Computed values

CuMoO4-III [P-1], H substituting for O (next to 1 Cu and 2 Mo), 6.25% H by HSE06 hybrid DFT (remark: not the ground state) -> calculated gap between filled and empty levels 1.123 eV, net spin moment of the cell 3 μB, largest spin moment on one atom 0.771 μB
V2CoNi2Si4 [P3m1], (11-20) surface, 5.6 Å film by r2SCAN meta-GGA (remark: doubtful) -> magnetic moment 0.13 μB/atom
LiPd₂ [Fd3̄m, #227], neutral Pd vacancy (VPd), 24-atom cell by DFT-LDA -> density of states within about 0.4 eV of the Fermi level 0.640 states/eV per atom
Ti₃In [Fm3̄m, #225], neutral In vacancy (VIn), 32-atom cell, Ti-rich by BEEF-vdW (remark: doubtful: it includes the strain energy of another functional's geometry) -> formation energy 2.15 eV